| formula | space group | case | theory | surface energy per unit area [J/m^2] |
|---|---|---|---|---|
| ZrTaAg | P4/nmm, #129 | (100) facet, 6.8 Å thick | EAM (force field) | 1.7 |